Calculated properties

Compound	Symmetry	System	Functional	me* [m_e]
Cs3LuBr6	#225	0.5 GPa	DFT-PBEsol	0.37